Computed values

Task: estimate the ωB97M-V//ωB97X-D3(BJ) result for the gas-phase dissociative ionization e⁻ + SiF2(NHtBu) → SiF(NHtBu) + F⁺ + 2 e⁻ (remark: not checked against measurements).
Answer: E$_{th}$ (thermochemical, 0 K) 21.79 eV

Q: What does B2GP-PLYP-D3(BJ)//ωB97X-D3(BJ) give for the gas-phase EI fragmentation Si(CF$_{3}$)Cl$_{3}$ + e⁻ → [Si(CF$_{3}$)Cl$_{2}$]⁺ + Cl + 2e⁻ (remark: not checked against measurements)?
A: The E$_{th}$ (thermochemical, 0 K) is 12.89 eV.

Task: estimate the PBE0-D3(BJ)//ωB97X-D3(BJ) result for the gas-phase dissociative ionization e⁻ + InH3(PMe3) → InH2(PMe3) + H⁺ + 2 e⁻ (remark: not checked against measurements).
Answer: E$_{th}$ (thermochemical, 0 K) 16.63 eV

Q: What does ωB97M-V//ωB97X-D3(BJ) give for dissociative attachment of a free electron to an isolated AsS molecule to form As⁻ and S (remark: not checked against measurements)?
A: The E$_{th}$ (thermochemical, 0 K) is 3.18 eV.

Q: What does B2GP-PLYP-D3(BJ)//ωB97X-D3(BJ) give for the gas-phase EI fragmentation SiHClI + e⁻ → [SiHCl]⁺ + I + 2e⁻ (remark: not checked against measurements)?
A: The E$_{th}$ (thermochemical, 0 K) is 10.98 eV.

Q: What does B2GP-PLYP-D3(BJ)//ωB97X-D3(BJ) give for the electron-induced loss of a singly charged bromine cation from gas-phase SiClBr$_{3}$ leaving neutral SiClBr$_{2}$ and 2 free electrons (remark: not checked against measurements)?
A: The E$_{th}$ (thermochemical, 0 K) is 15.43 eV.

Task: estimate the r2SCAN-D4//ωB97X-D3(BJ) result for the electron-induced loss of a singly charged chlorine cation from gas-phase SiHFCl leaving neutral SiHF and 2 free electrons (remark: not checked against measurements).
Answer: E$_{th}$ (thermochemical, 0 K) 16.78 eV

Task: estimate the ωB97M-V//ωB97X-D3(BJ) result for the gas-phase dissociative ionization e⁻ + PbBr → Pb + Br⁺ + 2 e⁻ (remark: not checked against measurements; an atom's spin-orbit lowering may be too small).
Answer: E$_{th}$ (thermochemical, 0 K) 14.47 eV

Q: What does PBE0-D3(BJ)//ωB97X-D3(BJ) give for the gas-phase dissociative ionization e⁻ + SeH(OtBu) → Se(OtBu)⁺ + H + 2 e⁻ (remark: not checked against measurements)?
A: The E$_{th}$ (thermochemical, 0 K) is 10.99 eV.

Task: estimate the B2GP-PLYP-D3(BJ)//ωB97X-D3(BJ) result for the gas-phase dissociative ionization e⁻ + TaCl3Br2 → TaCl3Br + Br⁺ + 2 e⁻ (remark: not checked against measurements).
Answer: E$_{th}$ (thermochemical, 0 K) 14.77 eV

Q: What does r2SCAN-D4//ωB97X-D3(BJ) give for the gas-phase ion-pair formation e⁻ + SeMe(SH) → SeMe⁺ + SH⁻ + e⁻ (remark: not checked against measurements)?
A: The E$_{th}$ (thermochemical, 0 K) is 8.98 eV.

Task: estimate the B2GP-PLYP-D3(BJ)//ωB97X-D3(BJ) result for dissociative ionization of gaseous GeH by electron impact to give Ge + H⁺ + 2 e⁻ (remark: not checked against measurements; an atom's spin-orbit lowering may be too small).
Answer: E$_{th}$ (thermochemical, 0 K) 16.31 eV

Task: estimate the r2SCAN-D4//ωB97X-D3(BJ) result for the gas-phase dissociative ionization e⁻ + HfPh(OMe)3 → HfPh(OMe)2⁺ (rearranged) + OCH3 + 2 e⁻ (remark: not checked against measurements).
Answer: E$_{th}$ (thermochemical, 0 K) 10.73 eV

Task: estimate the B2GP-PLYP-D3(BJ)//ωB97X-D3(BJ) result for the gas-phase dissociative electron attachment e⁻ + MoOCl(OiPr) → MoOCl⁻ + OiPr (remark: not checked against measurements; a ground state's spin is unsure).
Answer: E$_{th}$ (thermochemical, 0 K) 2.91 eV

Q: What does PBE0-D3(BJ)//ωB97X-D3(BJ) give for the gas-phase EI fragmentation HfF(OH)$_{3}$ + e⁻ → [Hf(OH)$_{3}$]⁺ + F + 2e⁻ (remark: not checked against measurements)?
A: The E$_{th}$ (thermochemical, 0 K) is 13.17 eV.

Task: estimate the ωB97M-V//ωB97X-D3(BJ) result for dissociative electron capture by gaseous ZrBr$_{2}$ to give ZrBr + Br⁻ (remark: not checked against measurements; a ground state's spin is unsure).
Answer: E$_{th}$ (thermochemical, 0 K) 1.38 eV

Q: What does PBE0-D3(BJ)//ωB97X-D3(BJ) give for the gas-phase dissociative ionization e⁻ + thiophene → C4H3S⁺ (SMILES [c]1ccsc1) + H + 2 e⁻ (remark: not checked against measurements; a ground state's spin is unsure)?
A: The E$_{th}$ (thermochemical, 0 K) is 13.55 eV.

Task: estimate the CCSD(T)//ωB97X-D3(BJ) result for the gas-phase dissociative electron attachment e⁻ + AlH2(NEtMe) → AlH2⁻ + NEtMe (remark: not checked against measurements).
Answer: E$_{th}$ (thermochemical, 0 K) 2.99 eV

Task: estimate the B2GP-PLYP-D3(BJ)//ωB97X-D3(BJ) result for the gas-phase dissociative electron attachment e⁻ + RhCp(N2) → RhCp⁻ + N2 (remark: not checked against measurements; a ground state's spin is unsure).
Answer: E$_{th}$ (thermochemical, 0 K) 0.29 eV

Task: estimate the B2GP-PLYP-D3(BJ)//ωB97X-D3(BJ) result for the gas-phase ion-pair formation e⁻ + GeH(NH2)2 → GeH(NH2)⁺ + NH2⁻ + e⁻ (remark: not checked against measurements).
Answer: E$_{th}$ (thermochemical, 0 K) 9.85 eV

Q: What does r2SCAN-D4//ωB97X-D3(BJ) give for the gas-phase ion-pair formation e⁻ + PhNHMe → C6H6N⁺ (SMILES [NH]c1ccccc1) + CH3⁻ + e⁻ (parent molecule: N-methylaniline) (remark: not checked against measurements)?
A: The E$_{th}$ (thermochemical, 0 K) is 11.04 eV.

Q: What does PBE0-D3(BJ)//ωB97X-D3(BJ) give for the gas-phase dissociative ionization e⁻ + Ir(Me-amd)(CO)2 → Ir(CO)2 + Me-amd⁺ (rearranged) + 2 e⁻ (Me-amd: N,N'-dimethylacetamidinato) (remark: not checked against measurements)?
A: The E$_{th}$ (thermochemical, 0 K) is 12.52 eV.

Q: What does CCSD(T)//ωB97X-D3(BJ) give for the electron-induced heterolytic cleavage RuCl$_{2}$ → RuCl⁺ + Cl⁻ in the gas phase (remark: not checked against measurements)?
A: The E$_{th}$ (thermochemical, 0 K) is 8.65 eV.

Q: What does B2GP-PLYP-D3(BJ)//ωB97X-D3(BJ) give for the dipolar dissociation (DD) of an isolated GaCl$_{2}$(OCH$_{2}$CF$_{3}$) molecule by electron impact to give GaCl$_{2}$⁻ and isomerized OCH$_{2}$CF$_{3}$⁺ (remark: not checked against measurements)?
A: The E$_{th}$ (thermochemical, 0 K) is 8.63 eV.

Q: What does CCSD(T)//ωB97X-D3(BJ) give for polar dissociation of [LiCl]2(g) into LiCl⁺ and LiCl⁻ by electron impact (remark: not checked against measurements)?
A: The E$_{th}$ (thermochemical, 0 K) is 11.23 eV.

Q: What does PBE0-D3(BJ)//ωB97X-D3(BJ) give for the gas-phase dissociative ionization e⁻ + SbHMe → SbH⁺ + CH3 + 2 e⁻ (remark: not checked against measurements)?
A: The E$_{th}$ (thermochemical, 0 K) is 10.92 eV.

Q: What does r2SCAN-D4//ωB97X-D3(BJ) give for the gas-phase ion-pair formation e⁻ + AlH2(vinyl) → AlH(vinyl)⁺ + H⁻ + e⁻ (remark: not checked against measurements)?
A: The E$_{th}$ (thermochemical, 0 K) is 9.55 eV.

Task: estimate the B2GP-PLYP-D3(BJ)//ωB97X-D3(BJ) result for the gas-phase dissociative electron attachment e⁻ + LaMeCl2 → LaCl2 + CH3⁻ (remark: not checked against measurements).
Answer: E$_{th}$ (thermochemical, 0 K) 2.70 eV

Task: estimate the B2GP-PLYP-D3(BJ)//ωB97X-D3(BJ) result for the gas-phase dissociative ionization e⁻ + SbH2(NEtMe) → SbH(NEtMe)⁺ + H + 2 e⁻ (remark: not checked against measurements).
Answer: E$_{th}$ (thermochemical, 0 K) 9.07 eV

Q: What does CCSD(T)//ωB97X-D3(BJ) give for the gas-phase dissociative electron attachment e⁻ + Hf(O)H → HfH + O⁻ (remark: not checked against measurements)?
A: The E$_{th}$ (thermochemical, 0 K) is 6.33 eV.

Task: estimate the PBE0-D3(BJ)//ωB97X-D3(BJ) result for the gas-phase electron-impact dissociative ionization e + Hf(CF$_{3}$)Cl$_{3}$ → HfCl$_{3}$⁺ + CF$_{3}$ + 2e (remark: not checked against measurements).
Answer: E$_{th}$ (thermochemical, 0 K) 10.76 eV

Q: What does r2SCAN-D4//ωB97X-D3(BJ) give for the gas-phase dissociative ionization e⁻ + Ru(acac)(cod) → Ru(acac)⁺ + cod + 2 e⁻ (acac: acetylacetonato, cod: 1,5-cyclooctadiene) (remark: not checked against measurements)?
A: The E$_{th}$ (thermochemical, 0 K) is 10.58 eV.